Calculated properties

PBEsol on HSE06 geometries predicts that the Vac(N)-Mn(Ga) associate in GaN (charge +1, spin 2, about Cs symmetry, nucleus: Ga with 4 N at 1.94 to 1.98 Å, 3.25 Å from the atom with the most spin) (remark: the isotropic part lacks core polarization) has an isotropic ⁶⁹Ga hyperfine coupling a of 22.8 MHz and an axial ⁶⁹Ga hyperfine coupling b (A∥ = a + 2b) of 1.22 MHz.